Computed values

methyl-terminated amorphous SiO₂ with residual OH (2.8 Si-CH₃ and 1.4 OH per nm²), a model of SiOCH, reaction Mo(PhEt)2 → Mo(PhEt)* + PhEt (Mo(PhEt)2 = bis(ethylbenzene)molybdenum), 10 Pa gas pressure, 1.45 nm² cell; transition-state theory on rev-vdW-DF2//r2SCAN+rVV10 (remark: this method missed its lab check on sticking probabilities; a higher saddle may lie on the way; a lower path may exist; an approximate top, which may be no true saddle; one patch of a glass that a learned potential made; the saddle covers only part of the step; the saddle may be that of another motion; the slab may have a lower form); Arrhenius activation energy of the reaction from the adsorbed state (250 °C): 2.42 eV; log10 of the reverse rate constant in s⁻¹ (250 °C): 12.1; log10 of the reaction probability per collision (250 °C): -21.9
ruthenium (0001) surface with an ordered (2×2) oxygen adlayer in hcp hollows at 1/4 monolayer coverage, reaction Hf(OtBu)4 → C16H35HfO4* + H* (by C-H scission, on the surface's metal atoms; Hf(OtBu)4 = tetrakis(tert-butoxo)hafnium), 10 Pa gas pressure, 1.76 nm² cell; transition-state theory on r2SCAN+rVV10 (remark: this method missed its lab check on sticking probabilities; includes a rearrangement of the surface; with estimated vibrations); Arrhenius activation energy of the reaction from the adsorbed state (250 °C): 0.46 eV; log10 of the prefactor of the reaction from the adsorbed state in s⁻¹ (250 °C): 12.7; log10 of the rate constant of the reaction from the adsorbed state in s⁻¹ (250 °C): 8.3
amorphous HfO2 with 6.7 OH per nm², reaction O-H* + Hf(OiPr)4 → O-Hf(OiPr)3* + iPrOH (Hf(OiPr)4 = tetraisopropoxohafnium) at a full inhibitor layer of (dimethylamino)trimethylsilane (bound by SiMe3(NMe2) + H* → SiC3H9* + C2H7N; 2.5 per nm²), 1.19 nm² cell, gas at 10 Pa; transition-state theory on ωB97M-V//r2SCAN+rVV10 (remark: not checked against measurements; a surface atom is drawn up, over an unknown barrier; crowded by its periodic images; from a constrained structure, not a true saddle; one patch of a glass that a learned potential made; the top may be a constrained point on the way into the layer; with estimated vibrations); Arrhenius activation energy of the reaction from the adsorbed state (250 °C): 1.32 eV; log10 of the rate constant of the reaction from the adsorbed state in s⁻¹ (250 °C): -1.0
bare Cu(111), reaction Al(iBu)3 → C12H26Al* + H* (by C-H scission; Al(iBu)3 = triisobutylaluminium) at a full inhibitor layer of aniline (bound by aniline → C6H6N* + ½ H2; 5.4 per nm²), 1.48 nm² cell, gas at 10 Pa; transition-state theory on optB88-vdW//r2SCAN+rVV10 (remark: not checked against measurements; a surface atom is drawn up, over an unknown barrier; an unconfirmed saddle; with estimated vibrations); Arrhenius activation energy of the reaction from the adsorbed state (250 °C): 1.77 eV; log10 of the rate constant of the reaction from the adsorbed state in s⁻¹ (250 °C): -3.8; log10 of the reaction probability per collision (250 °C): -15.2
clean tungsten (110) surface, reaction MoO2(acac)2 → C10H13MoO6* + H* (by C-H scission; MoO2(acac)2 = bis(acetylacetonato)dioxomolybdenum) at a full inhibitor layer of (dimethylamino)trimethylsilane (bound by SiMe3(NMe2) → SiC5H14N* + ½ H2; 2.0 per nm²), less one molecule per cell,, 10 Pa gas pressure, 1.48 nm² cell; transition-state theory on rev-vdW-DF2//r2SCAN+rVV10 (remark: not checked against measurements; with estimated vibrations); Arrhenius activation energy of the reaction from the adsorbed state (250 °C): 0.24 eV; log10 of the rate constant of the reaction from the adsorbed state in s⁻¹ (250 °C): 10.8; log10 of the reverse rate constant in s⁻¹ (250 °C): 5.8; log10 of the reaction probability per collision (250 °C): 0.0
NH-covered TiN(111) with one group on every site that the next nitrogen layer would occupy, reaction MoF6 → MoF5* + F*, 10 Pa gas pressure, 0.93 nm² cell; transition-state theory on rev-vdW-DF2//r2SCAN+rVV10 (remark: this method missed its lab check on sticking probabilities; a structure isn't fully relaxed; crowded by its periodic images; the adsorbed molecule is an ion); Arrhenius activation energy of the reaction from the adsorbed state (250 °C): 1.32 eV; log10 of the rate constant of the reaction from the adsorbed state in s⁻¹ (250 °C): -3.1; log10 of the forward rate per site in s⁻¹, ignoring the reverse reaction (250 °C): -3.1